| compound | system | method | remark | result |
|---|---|---|---|---|
| underdense amorphous InGaZnO4 of density 5.24 g/cm³ | O atom (bonded to 2 Ga and 1 Zn; 2.56 Å from the defect) at interstitial H (charge -1; as H on metal; nearest metals Ga at 1.5 Å, Ga at 2.8 Å, Zn at 3.0 Å, Ga at 3.1 Å and Zn at 3.7 Å) | r2SCAN | not checked against measurements; a learned potential made the glass; usually not the lowest form at this charge; without the cell's charged background, about 0.2 eV higher per unit of positive charge; with the core hole its sign may differ | O 1s XPS binding energy shift (initial-state approximation) referenced to the mean of all O sites in the defect-free film -0.24 eV; initial-state O 1s core-level binding energy shift relative to the same atom in the defect-free structure -0.28 eV |
| hydroxylated α-quartz SiO2(0001) with 9.7 geminal silanols per nm², after adsorption of 2.8 HF per nm² | periodic surface cell, 1.44 nm² in area | r2SCAN+rVV10 | from a provisional projection | mean ICOHP for F-Si pairs where the added F binds to 1 Si -8.97 eV; ICOBI-derived mean bond order of F–Si bonds formed by added F having 1 Si in the first coordination shell 0.66 |